DFT results

## In₄NAs₃ (space group #160), (112̄0)-oriented surface, 4.1-Å-thick slab
r2SCAN results
remark: doubtful: it includes the strain energy of another functional's geometry
surface energy per unit area: 0.33 J m⁻²

## hcp La (space group P63/mmc), (0001) surface, 11.9 Å film
MACE-MPA-0 (machine-learned potential) results
surface energy per unit area: 0.58 J m⁻²